Ba2RuCoO6 (barium ruthenium cobalt oxide) in Fm-3m, #225
functional: PBEsol+SOC
electronic DOS in a window of about ±0.2 eV centered on the Fermi energy: 0.874 states/eV per atom
maximum spin magnetic moment on a single atom: 2.692 Bohr magnetons
maximum absolute local orbital moment: 0.132 Bohr magnetons